{"formula": "bare Cu2O(111)", "case": "reacted SiH2(NHtBu)2 (split into C8H21N2Si (on Cu and O) and OH (with O from the slab, with no bond to the surface)), coverage 0.81 per nm²", "xc": "r2SCAN on r2SCAN+rVV10 geometries", "remark": "another termination may be more stable; the surface is metastable, as it has a lower form; includes a rearrangement of the slab; other products may be lower", "shift of the vacuum level by the adsorbate (relative to the adsorbate-free surface) [eV]": -1.12}
{"formula": "surface-hydroxylated (0001) α-Al₂O₃ (areal density of bridging OH = 15.3 nm⁻²)", "case": "intact adsorbed HexSH, θ = 0.73 nm⁻²", "xc": "r2SCAN on r2SCAN+rVV10 geometries", "shift of the vacuum level by the adsorbate (relative to the adsorbate-free surface) [eV]": 0.12}
{"formula": "bare monoclinic HfO2(-111)", "case": "intact adsorbed Sn(NMe2)4, coverage 0.76 per nm²", "xc": "r2SCAN on r2SCAN+rVV10 geometries", "shift of the vacuum level by the adsorbate (relative to the adsorbate-free surface) [eV]": -0.38}
{"formula": "bare β-Ga₂O₃ (010) surface", "case": "reacted Cl2 (split into Cl (on O) and Cl (on Ga)), θ = 0.73 nm⁻²", "xc": "r2SCAN on r2SCAN+rVV10 geometries", "remark": "the surface is metastable, as it has a lower form; other products may be lower", "shift of the vacuum level by the adsorbate (relative to the adsorbate-free surface) [eV]": -0.25}
{"formula": "(111)-oriented bixbyite In₂O₃ with a bare surface", "case": "intact adsorbed MeOH, θ = 0.56 nm⁻²", "xc": "r2SCAN on r2SCAN+rVV10 geometries", "shift of the vacuum level by the adsorbate (relative to the adsorbate-free surface) [eV]": -0.32}
{"formula": "amorphous SiO₂ surface with OH at an areal density of 4.1 nm⁻²", "case": "adsorbed atomic F, θ = 0.69 nm⁻²", "xc": "r2SCAN on r2SCAN+rVV10 geometries", "remark": "one small patch, and a learned potential made the glass; the surface is metastable, as it has a lower form; a bond of the surface opens", "shift of the vacuum level by the adsorbate (relative to the adsorbate-free surface) [eV]": -0.44}